ωB97M-V//ωB97X-D3(BJ) run on reactant complex of the gas-phase reaction Hf(CH3)2Cp2 + Si(OH)3(Si(OH)3) → Hf(Si(OH)3)(CH3)2Cp + Si(OH)3(cyclo[CHCHCHCHCH]), singlet; second reactant: a molecular model of an oxygen vacancy, which is an Si-Si bond; surface modeled: silica (remark: not checked against measurements) finished: enthalpy at 298 K relative to the separated reactants = -29.4 kJ/mol
PBEsol ΔSCF on HSE06 geometries run on amorphous Hf0.5Zr0.5O2 film on amorphous SiO2, Si atom (bonded to 4 O at 1.59 to 1.71 Å; 2.1 Å from the defect's centre; 1.7 Å into the amorphous SiO2 from the interface) at an O vacancy (charge +2; 0.3 Å into the amorphous Hf0.5Zr0.5O2 from the interface) in a stack (remark: atoms' shifts narrowly missed their lab check; one small model of the interface; includes a wider rearrangement of the stack; atoms move off their sites; the frozen core made Si's shifts 12% too large in test molecules) finished: core-level Si 2p binding-energy shift (relative to the same atom without the defect) = 1.72 eV, initial-state part of the Si 2p shift (relative to the same atom without the defect) = 1.63 eV, final-state (screening) part of the Si 2p shift (relative to the same atom without the defect) = 0.09 eV
r²SCAN+rVV10 run on amorphous phase of Ta3N5, reaction Ta-N + HBr → Ta-Br + H-N of one molecule with one Ta-N bond, for one 2.12 Å Ta–N linkage taken as typical, its attacked Ta having 6 bonds to N and its outgoing N bridging 4 Ta at 88°, 99° and 171° to the linkage (remark: this method missed its lab check on reaction energies; a learned potential made the glass; other bonds change too; the search is unsure in glasses with a metal) finished: free energy of reaction (each gas at 1 bar, 25 °C) = 2.83 eV, free energy of reaction (each gas at 1 bar, 400 °C) = 3.49 eV, free energy of reaction (each gas at 1 bar, 900 °C) = 4.34 eV
ωB97M-V/C-PCM//B3LYP-D4 run on Ge–Si bond oxidation reaction between GeH(SiH3)2-SiH3 (cluster representation of SiGe) and the aqueous H2O2/NH3 system, microsolvated by 3 additional waters, 1 M etchant with its components preassociated, oxidation via a stepwise route (remark: this method missed its lab check) finished: Gibbs energy of the reactant complex relative to the separated reactants (25 °C) = 40.6 kJ/mol, Gibbs energy of the first transition state relative to the separated reactants (Si-O forms, 25 °C) = 67.8 kJ/mol, Gibbs energy of the intermediate relative to the separated reactants (with the bond whole, 25 °C) = 57.1 kJ/mol, Gibbs energy of the second transition state relative to the separated reactants (Ge-O forms, Ge-Si breaks, O-O breaks and 2 H transfers, 25 °C) = 83.0 kJ/mol, Gibbs energy of the product complex relative to the separated reactants (25 °C) = -371.7 kJ/mol
transition-state theory with Eckart tunneling on PBE0-D3(BJ)//ωB97X-D3(BJ) run on gas-phase protolysis Al(CH3CH(CH3)O)(CH3)2 + CH3C(O)OH → Al(CH3CH(CH3)O)(CH3C(O)O)(CH3) + CH4 (remark: the same calculation in ωB97M-V missed its lab check on rates; overstated, as the saddle lies below the reactants) finished: log10 of the rate constant in cm³ molecule⁻¹ s⁻¹ (100 °C, high-pressure limit) = -9.5, log10 of the rate constant in cm³ molecule⁻¹ s⁻¹ (200 °C, high-pressure limit) = -9.4, log10 of the rate constant in cm³ molecule⁻¹ s⁻¹ (300 °C, high-pressure limit) = -9.6, log10 of the rate constant in cm³ molecule⁻¹ s⁻¹ (400 °C, high-pressure limit) = -10.3
DFT (r2SCAN) run on In-Ga-O in the amorphous phase (In:Ga at. ratio 3:1), In atom (neighbours O at 2.09, 2.16, 2.20, 2.27, 2.27 and 2.27 Å; nearest metal Ga at 3.25 Å; 5.6 Å from the defect) at an O vacancy holding one H (charge 0; as H on metal; the missing O was bonded to 2 In and 1 Ga; nearest metals In at 2.0 Å, Ga at 2.2 Å, Ga at 2.9 Å, In at 3.3 Å and In at 3.6 Å) (remark: not checked against measurements; a learned potential made the glass; it may ionize in a larger cell; this method's Ga and In couplings were 30 to 70% too small in two measured radicals; the isotropic part lacks core polarization; this form is never the stable one in HSE06) finished: isotropic ¹¹⁵In hyperfine coupling = 176 MHz, principal ¹¹⁵In hyperfine value (smallest in size) = 174 MHz, principal ¹¹⁵In hyperfine value (middle in size) = 174 MHz, principal ¹¹⁵In hyperfine value (largest in size) = 179 MHz
DFT (r2SCAN) run on In-Ga-O in the amorphous phase (In:Ga at. ratio 1:1), O atom (bonded to 3 Ga at 1.83 to 2.00 Å), pristine, quenched model 5 (remark: such values missed their lab check; a learned potential made the glass) finished: quadrupole coupling C_Q of ¹⁷O = 5.21 MHz, field-gradient asymmetry η = 0.54
r²SCAN+rVV10 run on 4H-SiC(0001), with one OH on each top Si atom, band of the bend of OH bonded to Si (5 modes per cell) at the reacting site after the step O-H* + MoO2Cl2 → O-MoO2Cl* + HCl, 1.0 nm² cell (remark: an idealized termination; the product may have lower forms) finished: harmonic wavenumber (intensity-weighted mean) = 984 cm-1, harmonic wavenumber with D in place of H = 730 cm-1
r²SCAN+rVV10 run on polar orthorhombic (Pca21) HfO2 with Ca on 6.25% of the cation sites and compensating vacancies on 3.12% of the O sites, in-plane lattice fixed to the polar phase's (001) plane at 0% biaxial strain, most stable orientation of this phase, one Hf30Ca2O62 special quasirandom structure finished: effective coordination number of Ca = 5.9, mean bond length of Ca = 2.303 Å, effective coordination number of Hf = 6.6, mean bond length of Hf = 2.124 Å, effective coordination number of O = 3.4, mean bond length of O = 2.128 Å
LAK on r²SCAN geometries run on a-InGaZnO (In:Ga:Zn = 2:3:1), O atom (bonded to 2 In, 1 Ga and 1 Zn; 3.72 Å from the defect) at an O vacancy with one H 5.5 Å away (charge +1; as H on metal; the missing O was bonded to 1 In and 2 Ga; the metals nearest to the vacant site are Ga at 1.8 Å, Ga at 2.1 Å, In at 2.3 Å, Ga at 2.8 Å and Ga at 3.3 Å) (remark: such values missed their lab check; a learned potential made the glass; the sign means little, as η is near 1) finished: quadrupole coupling C_Q of ¹⁷O = -2.17 MHz
HSE06 on r²SCAN geometries run on a-InGaZnO (In:Ga:Zn = 2:1:3), Zn atom (bonded to 4 O; 3.72 Å from the defect) at an O vacancy holding two H (charge +2; as one H on metal and a hydroxyl; the missing O was bonded to 2 In and 2 Zn; nearest metals In at 2.1 Å, In at 2.2 Å, Zn at 2.6 Å, Zn at 3.1 Å and Zn at 3.2 Å) (remark: such values missed their lab check; a learned potential made the glass) finished: quadrupole coupling C_Q of ⁶⁷Zn = -15.8 MHz
DFT (r2SCAN) run on In-Zn-O in the amorphous phase (In:Zn at. ratio 1:3), O atom (bonded to 1 In and 3 Zn; 3.18 Å from the defect) at an O vacancy holding one H (charge -1; as H on metal; the missing O was bonded to 1 In and 3 Zn; nearest metals Zn at 1.9 Å, Zn at 2.0 Å, Zn at 2.1 Å, In at 2.2 Å and Zn at 3.1 Å) (remark: not checked against measurements; a learned potential made the glass; it may ionize in a larger cell; metals trap two of the electrons, and in HSE06 such forms are almost never as stable as charge +1; without the cell's charged background, about 0.2 eV higher per unit of positive charge; with the core hole its sign may differ) finished: initial-state O 1s binding-energy shift (relative to its element's mean in the defect-free film) = 0.34 eV, initial-state O 1s binding-energy shift (relative to the same atom without the defect) = 0.26 eV
hybrid DFT (HSE06) run on bixbyite In2O3 (Ia-3), Ti on In's site next to Zn on In's site, charge +1, spin 1/2, on the In site with 6 O at a mean 2.19 Å and the In site with 6 O at a mean 2.19 Å, about C1 symmetry, nucleus: O with 3 In at 2.16 to 2.26 Å, with the most spin (remark: a lower, rearranged state exists) finished: isotropic ¹⁷O hyperfine coupling a = -47.6 MHz, axial ¹⁷O hyperfine coupling b (A∥ = a + 2b) = -123 MHz, quadrupole coupling eQVzz/h of ¹⁷O = -13.0 MHz, field-gradient asymmetry η = 0.06, net spin on the atom (in its Voronoi cell) = 0.826 electrons, net s spin on the atom (in its PAW sphere) = 0.012 electrons
r²SCAN molecular dynamics run on α-cristobalite SiO2(101), 4.9 nm⁻² F, + 4.9 nm⁻² HF, recoil ejection of H from the surface, kick along the outward normal to the H atom and not to its ligands, which has 1 H-F bond to the surface or its ligands and lies 1.16 Å below the highest atom, 1.63 nm² cell at 0 K (remark: not checked against measurements) finished: outward kinetic energy left to the H once it has escaped (estimated after a recoil of 7.445 eV) = 0.15 eV, outward kinetic energy left to the H once it has escaped (estimated after a recoil of 9.246 eV) = 2.28 eV
r²SCAN+rVV10//rev-vdW-DF2 run on the reaction SiN(CH3)2* → N(CH3)2* + Si* on Mo/Si-terminated tetragonal MoSi2(110) (remark: the same calculation in rev-vdW-DF2 missed its lab check) finished: activation barrier from the adsorbed reactant = 0.71 eV
DFT (r2SCAN) run on N-on-O substitution close to the Al2SiO5/GaN(0001) heterointerface, 0.8 Å inside the amorphous Al2SiO5 from interface 1, where it meets the Ga face (0001) of GaN, site with bonds to 2 Al and 1 Ga (remark: one site in one model; a metastable level in HSE06; not converged with the cell's size; the same calculation in HSE06 missed its lab check) finished: transition level above valence band of GaN (+2/+1) = 1.10 eV
DFT (PBEsol) run on surface Si vacancy on Si-terminated WSi2(112) (C11b phase), lowest-energy displacement pattern found for the top atoms in the termination's own unit cell (remark: the same calculation in r2SCAN missed its lab check on pure metals' adatoms; may depend on the cell's size; this form of the face wouldn't be stable in equilibrium; may not be converged with the cell's size) finished: activation energy of diffusion, formation plus migration (along [11-1], stoichiometric crystal at 300 °C) = 1.91 eV, activation energy of diffusion, formation plus migration (across [11-1], stoichiometric crystal at 300 °C) = 1.14 eV
ωB97X-D3(BJ) run on bimolecular gas-phase abstraction step GeH3 + BCl3 → GeH3Cl + BCl2 finished: Ge-Cl distance (new bond in the second product) = 2.15 Å, Ge-Cl Mayer bond order (new bond in the second product) = 1.01, Hirshfeld charge on the Ge in the second product = 0.33 e
DFT (r2SCAN) run on Mg-for-Al substitution at the Σ5 (310)[001] STGB of θ-CuAl2, solute on the Al site 1.5 Å away from the interface plane, boundary area of 0.91 nm² per solute atom (remark: not checked against measurements) finished: segregation energy from a substitutional site in bulk CuAl2 (negative if bound) = -0.17 eV
r²SCAN on r²SCAN+rVV10 geometries run on amorphous GeSe, reaction Ge-Ge + H2 → Ge-H + H-Ge of one molecule with one Ge-Ge bond, at one 2.65 Å bond picked for a low transition state, with the attacked Ge bonded to 2 Se and 2 Ge, and the leaving Ge to 2 Se and 2 Ge at angles of 92°, 114° and 116° to the bond (remark: barely checked against measurements; a learned potential made the glass; probably about 0.2 eV too low, to judge by coupled cluster on molecules) finished: transition-state energy (relative to the free gas and the empty glass) = 1.29 eV, activation barrier (from the molecule's lowest state beside the bond) = 0.98 eV
DD-PBE0 on HSE06 geometries run on monoclinic ZrO2 (P2_1/c), H_i–Nb_Zr, charge +1, spin 1/2, about C1 symmetry, nucleus: Nb with 7 O at 2.05 to 2.21 Å and 1 H at 2.34 Å, part of the defect and with the most spin (remark: not checked against measurements) finished: quadrupole coupling eQVzz/h of ⁹³Nb = -84.5 MHz
binary-encounter-Bethe (BEB) theory on G0W0 levels//ωB97X-D3(BJ) run on gaseous CuCl(CNMe), name: chloro(methyl isocyanide)copper (remark: not checked against measurements) finished: total electron-impact ionization cross section at 70 eV = 12.9 Å², total electron-impact ionization cross section at 100 eV = 13.2 Å², total electron-impact ionization cross section at 200 eV = 11.5 Å², total electron-impact ionization cross section at 500 eV = 7.45 Å², total electron-impact ionization cross section at 1000 eV = 4.74 Å²
hybrid DFT (HSE06) run on O vacancy near the interface of orthorhombic HfO2(100) on amorphous Al2O3, 5.9 Å into the orthorhombic HfO2 from interface 1, at a site bonded to 3 Hf, Fermi level at the VBM of orthorhombic HfO2, against O2 molecules (remark: one site in one model; the defect moves or rebonds away from this site; not checked against measurements) finished: formation energy (charge +2) = -2.91 eV
ωB97M-V/C-PCM//B3LYP-D4 run on the aqueous cleavage of the Si-Si bond of SiF3-SiH2SiH3 (a cluster model of silicon) by water, 3 further explicit waters, in pure water, associative path (remark: this method missed its lab check) finished: Gibbs energy barrier at 25 °C (largest rise from the reactants or any minimum reached first) = 101.6 kJ/mol, log10 of the Eyring rate per bond in s⁻¹ (25 °C, in pure water) = -5.0
ωB97M-V//ωB97X-D3(BJ) run on gas-phase reaction Ru(acac)2(CO) + cyclo[NHSiH2NHSiH2] → RuH(cyclo[NSiH2NHSiH2])(acac)2(CO), second reactant: a molecular model of a silazane ring of two Si; surface modeled: silicon nitride; acac: acetylacetonate (remark: not checked against measurements; a structure keeps a stray imaginary mode) finished: activation enthalpy at 298 K (from separated reactants, singlet path) = 185.3 kJ/mol
LAK on r²SCAN geometries run on Zr-doped GaAs (F-43m, 3.4×10²⁰ cm⁻³, 1.56% of Ga sites substituted), periodic neutral impurities, r2SCAN lattice of the undoped host, spin-orbit coupling neglected (remark: not checked against measurements) finished: calculated mean energy of the majority-spin impurity band in the gap (above the valence band edge) = 1.27 eV, calculated bottom of the majority-spin impurity band in the gap (above the valence band edge) = 1.16 eV, calculated top of the majority-spin impurity band in the gap (above the valence band edge) = 1.34 eV, filling of the majority-spin impurity band in the gap = 50 %, share on Zr of the majority-spin impurity band in the gap = 70 %, share on Zr's neighbors of the majority-spin impurity band in the gap = 4 %
HSE06 on r²SCAN geometries run on amorphous In-Ga-Zn oxide (In:Ga:Zn = 1:4:1), O atom (bonded to 3 Ga; 2.82 Å from the defect) at an O vacancy (charge +2; the missing O was bonded to 1 In and 3 Ga; nearest metals Ga at 2.1 Å, Ga at 2.2 Å, Ga at 2.3 Å, In at 2.5 Å and Ga at 3.1 Å) (remark: such values missed their lab check; a learned potential made the glass; includes a lasting rearrangement of the glass) finished: quadrupole coupling C_Q of ¹⁷O = 5.99 MHz
DFT (r2SCAN) run on Mo (Im-3m), pair of substitutional Cu and S atoms on the Mo sublattice, 108-site cell, d = 2.96 Å (sites 2.73 Å apart), no host neighbours in common (remark: this method missed its lab check on indium's pairs in Cu and Ag) finished: binding energy (positive if they attract) = 0.117 eV
DD-PBE0 on HSE06 geometries run on rutile GeO2, Pt_Ge, charge +1, spin 1/2, about D2h symmetry, nucleus: Pt with 6 O at 1.91 to 1.95 Å, part of the defect and with the most spin (remark: transition-metal guests' couplings missed their lab check; much of the isotropic part may be the PAW potential's error; the orbital term is left out, and may be large) finished: isotropic ¹⁹⁵Pt hyperfine coupling a = -576 MHz
DFT (PBEsol) run on β-Si3N4(0001) with 6.0 NH2/nm² and 6.0 NH/nm², band of the rock of NH2 bonded to Si (mixed with the Si-N stretch of NH2 bonded to Si; motion of the slab's own bonds; the lower in wavenumber of 2 such; one mode per cell) at the reacting site after the step N-H* + N-Hf(NH2)3* → (N)2Hf(NH2)2* + NH3 (earlier: HfCl4 binds at N-H and loses Cl as HCl, then NH3 replaces the grafted group's Cl with NH2, releasing HCl (three times)), slab model with a cell area of 1.5 nm² (remark: such values missed their lab check in r2SCAN+rVV10; the product may have lower forms; less sure, as it couples to atoms that were held) finished: harmonic wavenumber = 871 cm-1
harmonic transition-state theory on optB88-vdW//rev-vdW-DF2 run on the reaction RuO4* → RuO3* + O* on Ru(0001) precovered with 5.9 CO per nm², 1.02 nm² cell (remark: the same calculation in rev-vdW-DF2 missed its lab check on clean surfaces' barriers; may be too fast, as any rise to the separated fragments isn't counted) finished: log10 of the reaction probability per collision from the gas (300 °C, if the layer doesn't block it) = 0.0
r²SCAN+rVV10 run on single Ga atom on freestanding 1H-MoTe2 monolayer with one Te vacancy in the top Te layer (remark: this method missed its lab check) finished: binding energy (at its deepest site, against the free atom, positive if bound) = 3.56 eV, energy relative to the free atom (at the transition state for passing through) = -0.10 eV, energy relative to bulk Ga (at its deepest site) = -0.53 eV, energy relative to bulk Ga (at the transition state for passing through) = 2.93 eV, energy relative to an adatom on the pristine sheet (at its deepest site) = -2.17 eV, energy relative to an adatom on the pristine sheet (at the transition state for passing through) = 1.28 eV